Computed values

Compound  System  Functional  Remark  Result
amorphous InGaZnO$_{4}$  In atom (neighbours O at 2.06, 2.08, 2.19 and 2.27 Å; H at 1.85 Å; nearest metal In at 3.13 Å; 1.85 Å from the defect) at an O vacancy holding two H (charge +2; as one H on metal and a hydroxyl; the missing O was bonded to 2 In and 1 Zn; nearest metals In at 2.0 Å, In at 2.3 Å, Zn at 2.7 Å, Ga at 3.4 Å and Ga at 3.6 Å)  LAK on r2SCAN geometries  such values missed their lab check, which had only other elements; a learned potential made the glass; the structure isn't a minimum in HSE06  ¹¹⁵In quadrupolar coupling constant C_Q -163 MHz; EFG tensor asymmetry 0.47
amorphous In-Ga-Zn oxide (In:Ga:Zn = 2:1:1)  In atom (bonded to 5 O; to 6 O without the defect; 3.34 Å from the defect) at an O vacancy holding one H (charge -1; as H on metal; the missing O was bonded to 3 In and 1 Ga; nearest metals In at 1.8 Å, In at 2.4 Å, Ga at 2.6 Å, In at 3.5 Å and In at 3.6 Å)  HSE06 on r2SCAN geometries  such values missed their lab check, which had only other elements; a learned potential made the glass; it may ionize in a larger cell; metals trap two of the electrons, and in HSE06 such forms are almost never as stable as charge +1; includes a lasting rearrangement of the glass; the sign means little, as η is near 1  ¹¹⁵In quadrupolar coupling constant C_Q 276 MHz